DFT results

(100) Ge$_2$Si surface (C2/m, monoclinic), H-capped slab of thickness 6.0 Å
functional: HSE06@PBE
theoretical minimum direct band gap: 2.110 eV